Calculated properties

Ag2CdSiTeSe3 (Cm), interstitial H by r2SCAN+rVV10, against HSE06's band edges → ionisation energy of the defect's deepest level with respect to the closer band edge 0.55 eV, donor level below the CBM 0.55 eV, acceptor level position above E_v 0.66 eV, H⁺ interstitial formation energy at the valence band edge 0.96 eV
BiTaO4 (Pnna), (001) surface by r2SCAN → surface energy σ 0.94 J/m^2
La18Mn8AgSb36 (C2) by r2SCAN (remark: the magnetic order is undecided) → net magnetization 0.57 μB/atom
CrNb4S8 (P63/mmc, no. 194), (0001)-oriented surface, slab: large by RPBE → RPBE-calculated adsorption energy E_ads for OH -0.621 eV
WAlSi (P3212, no. 153) by LDA → elastic shear modulus 139 GPa, modulus of elasticity 343 GPa
V6GeSi (Pm-3, no. 200), spin polarisation off by r2SCAN → E_form -0.45 eV/atom
AuMo6Se8 (R-3, no. 148) by r2SCAN → E_form -0.53 eV/atom
Ni3In2O8 (C2/m, no. 12) by r2SCAN → E_form -1.30 eV/atom
Ho3GaSe2 (Immm) by r2SCAN → volume per atom 23.9 Å3/atom
Tl2GeSe3 (P-1, no. 2), (100)-oriented surface by r2SCAN+rVV10 → surface energy σ 0.21 J/m^2
ReSbO6 (R-3, no. 148) by r2SCAN → volume per atom 12.2 Å3/atom
In5As3Se3 (Pmm2, no. 25) by derived from HSE06, and from the study of doping limits (r2SCAN+rVV10, against HSE06's band edges) → separation of the n-type and p-type Fermi-level pinning energies 0.85 eV